DFT results

Ni₇B₃ (P6₃mc, hexagonal) was studied in r2SCAN, where its volumetric mass density equals 8.23 g cm⁻³, its energy above the convex hull of competing phases equals 15 meV atom⁻¹, its E_coh equals 5.37 eV atom⁻¹ and its DOS at the Fermi level equals 0.48 per eV per atom.
Ba₂VO₄ (I4/mmm, tetragonal) was studied in r2SCAN, where its volumetric mass density equals 6.09 g cm⁻³, its energy above the convex hull of competing phases equals 24 meV atom⁻¹ and its E_coh equals 5.83 eV atom⁻¹.
Within r2SCAN, NaRhAs (P4/nmm, tetragonal) is found to have a volumetric mass density of 5.87 g cm⁻³, an energy above the convex hull of competing phases of -19 meV atom⁻¹, an E_coh of 3.72 eV atom⁻¹ and a DOS at the Fermi level of 0.67 per eV per atom.
Within r2SCAN, Mg2Ni20B7 (Fm-3m) is found to have a volumetric mass density of 7.71 g cm⁻³, an energy above the convex hull of competing phases of 64 meV atom⁻¹, an E_coh of 5.04 eV atom⁻¹ and a DOS at the Fermi level of 0.27 per eV per atom.
cubic rubidium hexafluorogermanate was studied in r2SCAN, where its volumetric mass density equals 3.86 g cm⁻³, its energy above the convex hull of competing phases equals -61 meV atom⁻¹ and its E_coh equals 4.18 eV atom⁻¹.
Na₄Mn₃O₈ (F222, orthorhombic) was studied in r²SCAN+U, where its volumetric mass density equals 4.13 g cm⁻³.
CrSbO₃ (R3̄, rhombohedral) was studied in r²SCAN+U, where its volumetric mass density equals 4.76 g cm⁻³ and its energy above the convex hull of competing phases equals -5 meV atom⁻¹.
Ba₂IrTaSe₆ (P3̄m1, trigonal) was studied in r²SCAN+rVV10, where its volumetric mass density equals 7.18 g cm⁻³, its energy above the convex hull of competing phases equals 47 meV atom⁻¹ and its E_coh equals 5.02 eV atom⁻¹.
YBiPoSe₂ (R3m, rhombohedral) was studied in optB86b-vdW, where its volumetric mass density equals 7.26 g cm⁻³ and its energy above the convex hull of competing phases equals 35 meV atom⁻¹.
Within r²SCAN+rVV10, indium sesquiselenide (R3m, rhombohedral) is found to have a volumetric mass density of 5.68 g cm⁻³, an energy above the convex hull of competing phases of -27 meV atom⁻¹ and an E_coh of 3.36 eV atom⁻¹. In experiments on In2Se3 (orthorhombic), the density is 5.67 g/cm³. In experiments on In2Se3 (phase not stated), the cohesive energy is 3.05 eV per atom (heats of formation).
Within r²SCAN+rVV10, Cs2K2BeP2 (R-3m) is found to have a volumetric mass density of 2.74 g cm⁻³, an energy above the convex hull of competing phases of 11 meV atom⁻¹ and an E_coh of 2.57 eV atom⁻¹.
Within r²SCAN+rVV10, alpha-bismuth(I) iodide is found to have a volumetric mass density of 6.93 g cm⁻³, an energy above the convex hull of competing phases of 13 meV atom⁻¹ and an E_coh of 2.33 eV atom⁻¹.
Ti₃NiGa₂ (P6̄m2, hexagonal) was studied in r2SCAN, where its volumetric mass density equals 6.23 g cm⁻³, its energy above the convex hull of competing phases equals 168 meV atom⁻¹, its E_coh equals 4.43 eV atom⁻¹ and its DOS at the Fermi level equals 0.65 per eV per atom.
Ge (P-6m2) was studied in r2SCAN, where its volumetric mass density equals 5.24 g cm⁻³, its energy above the convex hull of competing phases equals 122 meV atom⁻¹, its E_coh equals 3.76 eV atom⁻¹ and its DOS at the Fermi level equals 0.22 per eV per atom. Measurements on Ge (diamond structure, Fd-3m) find a cohesive energy of 3.85 eV per atom (single crystal). Measurements on Ge (α, Fd-3m) find a density of 5.32 g/cm³.
Within PBE, silver indium disulfide (I4̄m2, tetragonal) is found to have a volumetric mass density of 2.77 g cm⁻³, an energy above the convex hull of competing phases of 99 meV atom⁻¹ and an E_coh of 3.08 eV atom⁻¹. Experiment gives AgInS2 (chalcopyrite, I-42d) a density of 5 g/cm³ (low-temperature form).
Within r2SCAN, caesium magnesium fluoride (R3̄m, rhombohedral) is found to have a volumetric mass density of 4.41 g cm⁻³, an energy above the convex hull of competing phases of 1 meV atom⁻¹ and an E_coh of 4.51 eV atom⁻¹.
Ni₅ZnGa₂ (Pmm2, orthorhombic) was studied in r2SCAN, where its volumetric mass density equals 9.08 g cm⁻³, its energy above the convex hull of competing phases equals 29 meV atom⁻¹, its E_coh equals 4.09 eV atom⁻¹ and its DOS at the Fermi level equals 0.53 per eV per atom.
Within r2SCAN, Y₅Ni₂Sb (I4/mcm, tetragonal) is found to have a volumetric mass density of 5.81 g cm⁻³, an energy above the convex hull of competing phases of 9 meV atom⁻¹, an E_coh of 4.61 eV atom⁻¹ and a DOS at the Fermi level of 0.81 per eV per atom.
CsKCoO₃ (Ama2, orthorhombic) was studied in r2SCAN, where its volumetric mass density equals 3.87 g cm⁻³, its energy above the convex hull of competing phases equals 28 meV atom⁻¹ and its E_coh equals 3.92 eV atom⁻¹.
Within r2SCAN, Li₅MoAs₃ (P1̄, triclinic) is found to have a volumetric mass density of 3.62 g cm⁻³, an energy above the convex hull of competing phases of 47 meV atom⁻¹, an E_coh of 3.10 eV atom⁻¹ and a DOS at the Fermi level of 0.19 per eV per atom.
Within r2SCAN, ZrSnB2 (P3m1) is found to have a volumetric mass density of 6.60 g cm⁻³, an E_coh of 5.92 eV atom⁻¹ and a DOS at the Fermi level of 0.226 per eV per atom.
Zr₂CAs (P6₃/mmc, hexagonal) was studied in r2SCAN, where its volumetric mass density equals 6.78 g cm⁻³, its energy above the convex hull of competing phases equals 29 meV atom⁻¹, its E_coh equals 6.60 eV atom⁻¹ and its DOS at the Fermi level equals 0.52 per eV per atom.
Within r2SCAN, AgAl(SO4)2 (C2/m) is found to have a volumetric mass density of 3.75 g cm⁻³, an energy above the convex hull of competing phases of 5 meV atom⁻¹ and an E_coh of 4.64 eV atom⁻¹.
Yb₄Rh₇As₆ (Im3̄m, cubic) was studied in r2SCAN, where its volumetric mass density equals 10.73 g cm⁻³, its energy above the convex hull of competing phases equals -47 meV atom⁻¹, its E_coh equals 4.73 eV atom⁻¹ and its DOS at the Fermi level equals 1.45 per eV per atom.